Calculated properties

DFT-r2SCAN predicts that the (100) surface of Mg2ZnN2 [C2/m] (9.3 Å film) has a surface energy γ of 1.23 J/m^2.
DFT (LDA) predicts that the (001) surface of NbNi4 [Imma] (6.1 Å film) (remark: doubtful: it includes the strain energy of another functional's geometry) has a surface energy γ of 2.76 J/m^2.